Q: What does HSE06 hybrid DFT give for Ta incorporated on the Zr sublattice complexed with Sr incorporated on the Zr sublattice in monoclinic ZrO2 (#14) (charge 0, spin 1/2, about C1 symmetry, nucleus: Zr with 7 O at 2.03 to 2.47 Å, 2.04 Å from the atom with the most spin) (remark: this charge is never the stable one; the isotropic part is numerically unsure by about 3 MHz; the isotropic part lacks core polarization)?
A: The smallest-magnitude principal value of the ⁹¹Zr hyperfine tensor is 13.4 MHz, the intermediate-magnitude principal value of the ⁹¹Zr hyperfine tensor is 14.6 MHz and the ⁹¹Zr hyperfine interaction tensor eigenvalue of greatest magnitude is 16.4 MHz.